{"compound": "Mg2HgZn2Te5", "space_group": "R3m", "system": "at a pressure of 2 GPa", "method": "HSE", "lattice parameter along the a axis [Å]": 4.425, "length of lattice vector c [Å]": 54.43, "volumetric mass density [g/cm^3]": 5.495, "average distance from each atom to its closest neighbor [Å]": 2.692, "distance from mercury to the closest atom in its first coordination shell [Å]": 2.770, "maximum first-shell bond length around mercury [Å]": 2.780}
{"compound": "TiNb2Pt", "space_group": "P42/mmc", "method": "r²SCAN", "lattice parameter along the a axis [Å]": 5.130, "length of lattice vector c [Å]": 5.121, "volumetric mass density [g/cm^3]": 10.56, "average distance from each atom to its closest neighbor [Å]": 2.635}
{"compound": "Pb6SSe5", "space_group": "C2/m", "system": "(100) in-plane biaxial strain of +0.5%", "method": "HSE", "lattice parameter along the a axis [Å]": 7.488, "length of lattice vector b [Å]": 13.09, "length of lattice vector c [Å]": 7.557, "volumetric mass density [g/cm^3]": 7.952, "average distance from each atom to its closest neighbor [Å]": 3.041, "distance from selenium to the closest atom in its first coordination shell [Å]": 3.066}
{"compound": "CdPtSn2O6", "space_group": "Cmmm", "system": "at a pressure of 1.5 GPa", "method": "r²SCAN", "lattice parameter along the a axis [Å]": 7.474, "length of lattice vector b [Å]": 10.32, "length of lattice vector c [Å]": 3.236, "volumetric mass density [g/cm^3]": 8.523, "average distance from each atom to its closest neighbor [Å]": 2.061, "distance from tin to the closest atom in its first coordination shell [Å]": 2.068}
{"compound": "SnGe2Si2", "space_group": "Cm", "method": "r²SCAN", "lattice parameter along the a axis [Å]": 13.49, "length of lattice vector b [Å]": 4.057, "length of lattice vector c [Å]": 9.973, "volumetric mass density [g/cm^3]": 4.466, "average distance from each atom to its closest neighbor [Å]": 2.444, "lattice parameter β (conventional cell) [°]": 119.3}
{"compound": "Zr4N", "space_group": "Pm-3m", "method": "r²SCAN", "lattice parameter along the a axis [Å]": 4.563, "volumetric mass density [g/cm^3]": 6.621, "average distance from each atom to its closest neighbor [Å]": 2.471}
{"compound": "aluminum orthoniobate", "space_group": "Cmmm", "method": "r²SCAN", "lattice parameter along the a axis [Å]": 6.380, "length of lattice vector b [Å]": 6.499, "length of lattice vector c [Å]": 2.986, "volumetric mass density [g/cm^3]": 4.932, "average distance from each atom to its closest neighbor [Å]": 1.939, "Nb–neighbour distance averaged over the 6 closest atoms [Å]": 1.980}
{"compound": "TiAg3", "space_group": "P6_3/mmc", "system": "(0001) in-plane biaxial strain of +2%", "method": "GGA-PBEsol", "lattice parameter along the a axis [Å]": 5.889, "length of lattice vector c [Å]": 4.546, "volumetric mass density [g/cm^3]": 9.036, "average distance from each atom to its closest neighbor [Å]": 2.831, "distance from silver to the closest atom in its first coordination shell [Å]": 2.831, "maximum first-shell bond length around silver [Å]": 2.967}